Calculated properties

crystal  symmetry  functional  r2SCAN+SOC band gap [eV]
Au3Te4V  #215  r²SCAN with spin–orbit coupling  0.57
Pd3Sb4Zr3  #220  r²SCAN with spin–orbit coupling  0.62